zinc blende boron phosphide (110) surface, 19.2 Å film; DFT-PBEsol; surface energy σ: 2.21 J m-2
FePd (iron palladium) (space group P63/mmc), (10-10)-oriented surface, 9.3 Å film; MACE-MPA-0 (machine-learned potential); surface energy σ: 1.46 J m-2
Co2NiSi6 (11-20) surface (space group P-3m1), 3.8 Å film; DFT-r2SCAN; surface energy σ: 1.73 J m-2
CuPt-ordered In0.5Al0.5P (11-20) surface (space group R3m), 6.0 Å film; PET-MAD-S 1.6 (machine-learned potential); surface energy σ: 0.87 J m-2
K4ZnPAs (space group R3m), (11-20) surface, 8.5 Å film; PW91 (remark: doubtful: it includes the strain energy of another functional's geometry); surface energy σ: 0.37 J m-2
Ta2NbSi6 (001) surface (space group C222), 13.2 Å film; DFT-r2SCAN (remark: doubtful: it includes the strain energy of another functional's geometry); surface energy σ: 2.56 J m-2
Sc2CSe (11-20) surface (space group R-3m), 5.3 Å film; DFT-PBE; surface energy σ: 1.63 J m-2
hcp palladium (10-10) surface, 9.6 Å film; revPBE; surface energy σ: 1.13 J m-2; vs measured: Pd (fcc, Fm-3m): mean surface energy 2.1 J/m²
Fe3Co2Al (110) surface (space group P4/mmm), 5.9 Å film; DFT-r2SCAN (remark: doubtful: it includes the strain energy of another functional's geometry); surface energy σ: 2.18 J m-2
zabuyelite (Li2CO3) (space group C2/c), (001) surface, 5.8 Å film; PET-OMat-S (machine-learned potential); surface energy σ: 0.17 J m-2
YPd2Sb2 (100) surface (space group P4/nmm), 6.7 Å film; DFT-PBE; surface energy σ: 0.70 J m-2
Si2C (disilicon carbide) (space group Imm2), (100)-oriented surface, 6.5 Å film; PET-MAD-S 1.6 (machine-learned potential); surface energy σ: 1.80 J m-2
FeCo2Se4 (001) surface (space group C2/m), 16.1 Å film; PET-OMat-S (machine-learned potential); surface energy σ: 0.86 J m-2
stishovite (silicon dioxide) (space group P42/mnm), (110)-oriented surface, 8.9 Å film; DFT-r2SCAN; surface energy σ: 1.55 J m-2; vs measured: SiO2 (phase not stated): mean surface energy 0.307 J/m² (silica)
CuVOTe (100) surface (space group P4/nmm), 3.6 Å film; DFT-PBEsol; surface energy σ: 0.40 J m-2
PrNi2B2C (space group I4/mmm), (100) surface, 3.6 Å film; DFT-PBEsol; surface energy σ: 2.18 J m-2
thortveitite-type magnesium pyroarsenate (110) surface, 10.2 Å film; r2SCAN+rVV10 (remark: doubtful: it includes the strain energy of another functional's geometry); surface energy σ: 0.75 J m-2
α-titanium sesquioxide (0001) surface, 4.7 Å film; revPBE (remark: doubtful: it includes the strain energy of another functional's geometry); surface energy σ: 1.01 J m-2
ordered Zr0.5Ti0.5Si (010) surface (space group P21/m), 7.4 Å film; DFT (LDA) (remark: doubtful: it includes the strain energy of another functional's geometry); surface energy σ: 2.19 J m-2
fcc nickel (111) surface, 6.1 Å film; WC; surface energy σ: 2.26 J m-2; vs measured: Ni (Fm-3m): mean surface energy 2.28 J/m² (crystal-vapor)
ordered Hf0.5Zr0.5N (11-20) surface (space group P-6m2), 4.7 Å film; DFT-PBEsol; surface energy σ: 2.82 J m-2
VSe (vanadium monoselenide) (space group P63/mmc), (10-10)-oriented surface, 6.3 Å film; DFT-PBE (remark: doubtful: it includes the strain energy of another functional's geometry); surface energy σ: 0.72 J m-2
HfSiO4 (hafnium orthosilicate) (space group Cmmm), (010)-oriented surface, 13.0 Å film; PET-OMAD-S (machine-learned potential); surface energy σ: 1.29 J m-2
cubic boron antimonide (110) surface, 3.7 Å film; PET-MAD-S 1.6 (machine-learned potential); surface energy σ: 1.12 J m-2